Formula, Space group, Method, Remark, Mixing energy relative to Pb2Sn2Se3Te and Pb2Sn2S3Te in the Pmmm structure [meV/atom]
Pb2Sn2Se2STe, Pmmm, r2SCAN+rVV10, doubtful: the cell and its end members may not have kept one structure, 1.291